Simulation summary

| Formula | Space group | System | Theory | Remark | Result |
|---|---|---|---|---|---|
| AlMe2Cl adsorbed on GaAs(100)-(2×2), ending in As-S pairs | - | adsorbed as the whole molecule, 0.78 per square nanometre | r²SCAN+rVV10 | - | shortest interfacial Al-S bond, adsorbate Al to substrate S 2.46 Å; largest Al-Cl bond length change, adsorbed minus free molecule 0.099 Å; largest Al-C bond length change, adsorbed minus free molecule 0.021 Å |
| reaction Ir(C2H4)2(Cp)* → Ir(cyclo[CCHCHCHCH])(C2H4)2* + H* on Si-terminated IrSi(011) (axes b < a < c) | - | - | optB88-vdW//rev-vdW-DF2 | this method puts whole depositions too far uphill; an adsorbed state has a lower form, perhaps behind a barrier | reaction energy with each species adsorbed separately -1.28 eV |
| Si–N bond cleavage by F⁻ in the silicon nitride cluster model Si(NHSiH3)3-NH2 in aqueous solution | - | microsolvated by 3 extra waters, 1 mol/L etchant, associative route | ωB97M-V/SMD//B3LYP-D4 | this method missed its lab check | G(reactant complex) − G(separated reactants) at 25 °C 27.8 kJ/mol; activation free energy from the separated reactants to the first transition state (Si–F bond formation) at 25 °C 51.8 kJ/mol; Gibbs free energy of the first intermediate (adduct) relative to the separated reactants at 25 °C 41.5 kJ/mol; Gibbs free energy of the second intermediate (adduct) relative to the separated reactants at 25 °C 34.4 kJ/mol; TS3 free energy vs. free reactants (Si-N bond rupture, 25 °C) 59.9 kJ/mol; Gibbs free energy of the product complex relative to the separated reactants at 25 °C -17.6 kJ/mol |
| bare Ru(0001) slab | - | H2O adsorbed on a full inhibitor layer of butylamine (bound by BuNH2 → C4H10N* + ½ H2; 2.5 per nm²), simulation cell cross-section 1.57 nm² | RPBE//r²SCAN+rVV10 | r2SCAN+rVV10 missed its lab check on layers' densities and losses | E_ads of the molecule (negative = bound) -0.04 eV |
| AlCl3 adsorbed on hydroxylated α-Al2O3(0001), with 5.1 terminal OH and 5.1 bridging OH per nm² | - | adsorbed as the whole molecule, 0.73 per square nanometre | HSE06-D3//r²SCAN+rVV10 | not checked against measurements; counts from the monomer, though the vapour can be largely dimers; a bond of the surface opens | electronic adsorption energy ΔE_ads, exothermic negative -2.78 eV |
| amorphous InGaZnO4 of low density (4.75 g/cm³) | - | O atom (bonded to 1 In, 1 Ga and 1 Zn; 3.56 Å from the defect) at interstitial H (charge -1; as H on metal; nearest metals Ga at 1.6 Å, In at 2.6 Å, Zn at 2.7 Å, In at 3.4 Å and Ga at 3.6 Å) | HSE06 on r²SCAN geometries | such values missed their lab check; a learned potential made the glass; usually not the lowest form at this charge | electric quadrupole coupling constant C_Q of the O-17 nucleus 6.41 MHz |
| single Li atom on freestanding 1H-NbS2 monolayer with one S vacancy in the top S layer | - | - | RPBE on rev-vdW-DF2 geometries | the same calculation in r2SCAN+rVV10 missed its lab check | maximum binding energy over all sites, relative to the free atom (positive = bound) 3.24 eV; ΔETS for atom permeation, referenced to the gas-phase atom -0.18 eV; energy at the most stable site relative to an adatom on the pristine sheet 0.19 eV; transition-state energy for passing through the sheet, relative to an adatom on the pristine sheet 3.25 eV |
| aqueous conversion of [La(H2PO4)(H2O)8]²⁺ (tricapped trigonal prismatic, singlet, ligand bound by 1 phosphoryl O, protonated at phosphoryl O ×2) to [La(H2PO4)(H2O)8]²⁺ (tricapped trigonal prismatic, singlet, ligand bound by 1 phosphoryl OH, protonated at coordinated phosphoryl O and phosphoryl O) | - | ligand, in any protonation state: phosphate | PBE0-D3(BJ)/SMD//B3LYP-D4 with no outer waters | not checked against measurements | standard Gibbs free energy change at 25 °C 13.0 kJ/mol |
| Cu | Fm-3m, cubic | W solute atom at the (100) surface, surface: vicinal (9 -1 1), unreconstructed, step direction: [011], terrace width: 11.4 Å, line density: 1 W per 7.6 Å of step, site: step edge, substituting Cu | PBEsol | - | local magnetic moment on W 1.0 μ_B |
| tetragonal P42/nmc HfO2 | - | lattice-matched to the polar phase's (111) plane under -1% biaxial strain, in its own preferred orientation by energy | PBEsol | the same calculation in r2SCAN+rVV10 missed its lab check; functionals disagree widely | tr(ε^S)/3 (static, relative) 166.6; static relative permittivity perpendicular to the film plane, strain held fixed, 4-fold axis inclined about 55° to the normal 300.3; lowest eigenvalue of the clamped static dielectric tensor 17.9; intermediate principal low-frequency dielectric constant at constant strain, ionic plus electronic 61.0; largest principal static dielectric constant at fixed strain 420.9 |
| Ta2N (tantalum nitride) | P-31m, trigonal | hydrogen trapped by the nitrogen vacancy, most favorable of the nonequivalent N sites, H in 6-fold Ta coordination, counting the cost of creating the vacancy, chemical potentials of H from gaseous H2 and of N from its elemental phase | PBEsol on rescaled r²SCAN geometries | not checked against measurements | energy of solution ΔE_sol (ZPE not included) 2.88 eV; energy of dissolution (r2SCAN ZPVE included) 2.89 eV |
| the gas-phase dissociative electron attachment e⁻ + Sc(SiMe3)Cl2 → ScCl2⁻ + SiMe3 | - | - | r²SCAN-D4//ωB97X-D3(BJ) | not checked against measurements | minimum energy thermochemically required for the reaction at 0 K 0.74 eV |